Simulation summary

compound, case, theory, Si-F Wiberg bond order (bond to the leaving group), intrinsic atomic orbital charge on the central Si [e], intrinsic atomic orbital charge on the leaving F [e]
third transition state in the aqueous cleavage of the Si-F bond of Si(OH)3-F by acid hydrolysis with H3O⁺, "6 further explicit waters, etchant at 1 mol/L, associative path; at this point: Si-F breaks and 2 H transfers", ωB97M-V/SMD//B3LYP-D4, 0.23, 1.92, -0.64